Computed values

Formula & System & Functional & Remark & Metastable (-/2-) charge transition level above the VBM [eV] & Metastable (2-/3-) charge transition level above the VBM [eV] & Metastable (3-/4-) charge transition level above the VBM [eV] \\
\hline
rhombohedral perovskite lanthanum aluminium oxide & $\mathrm{V_{Al}}$–$\mathrm{Ca_{La}}$ pair & r2SCAN meta-GGA & a level of Ca_La–v_Al may be missing & 0.75 & 0.58 & 0.53 \\